Simulation summary

WMoSe4, sheet, +1.5% biaxial strain in its plane; HSE06@PBE; calculated lowest direct bandgap 1.994 eV